First-principles data

With r2SCAN+DMFT on the frontier bands at 600 K, paramagnetic, we obtain for the magnesium titanium oxide MgTi2O4 in I4_1/a a calculated paramagnetic-state energy gap from dynamical mean-field theory applied to the frontier bands of 2 eV and a lasting local magnetic moment from dynamical mean-field theory for the frontier bands of 1 μB. With r2SCAN+DMFT on the frontier bands at 600 K, paramagnetic, we obtain for the actinium titanium oxide AcTiO3 in Pnma (bands: r2scan, kelvin: 600) a calculated paramagnetic-state energy gap from dynamical mean-field theory applied to the frontier bands of 1.2 eV and a lasting local magnetic moment from dynamical mean-field theory for the frontier bands of 1 μB. Calculations on the lanthanum molybdenum oxide La2Mo2O7 in I4_1/a (bands: r2scan, kelvin: 600) with r2SCAN+DMFT on the frontier bands at 600 K, paramagnetic yield a calculated paramagnetic-state energy gap from dynamical mean-field theory applied to the frontier bands of 1.2 eV and a lasting local magnetic moment from dynamical mean-field theory for the frontier bands of 2 μB.